Calculated properties

crystal, case, theory, remark, energy change on moving the solute from a substitutional site in bulk Mo to the most stable segregation site [eV]
Ge at the Σ11 (113) symmetric tilt grain boundary about [1-10] in bcc Mo, one impurity atom per 0.99 nm², DFT (r2SCAN), this method missed its lab check, -1.18